K3MgZn2As3O12 (C2)
functional: r²SCAN
formation energy referenced to the I4̄ phases of KMgAsO₄ and KZnAsO₄: 0.034 meV per atom